Ca2SnZrO6 (space group Fm-3m)
functional: rigid-ion Morse (force field)
atomic volume: 13.5 Å^3/atom